Simulation summary

* PbNbO3 (lead niobium oxide) (Pm-3m, #221): r2SCAN meta-GGA density 8.648 g/cm³, mean distance to the nearest neighbour 2.197 Å, lattice constant a 4.058 Å, mean distance from the Nb site to its 6 nearest neighbours 2.029 Å